DFT results

| Compound | Case | Functional | Remark | Log10 of the rate constant of molecular desorption in s⁻¹ (150 °C) | Log10 of the rate constant of molecular desorption in s⁻¹ (250 °C) | Log10 of the rate constant of molecular desorption in s⁻¹ (350 °C) | Log10 of the rate constant of molecular desorption in s⁻¹ (450 °C) |
|---|---|---|---|---|---|---|---|
| a-SiO2 with a surface OH coverage of 4.1 per nm² | H2 adsorbed on a full inhibitor layer of hexamethyldisilazane (bound by SiMe3(NHSiMe3) + H* → SiC3H9* + SiC3H11N; 2.8 per nm²), 1.45 nm² periodic slab model | transition-state theory on HSE06-D3(BJ)//r²SCAN+rVV10 | r2SCAN+rVV10 missed its lab check on layers' densities and losses; one patch of a glass that a learned potential made; the slab has a lower form | 11.7 | 11.7 | 11.6 | 11.5 |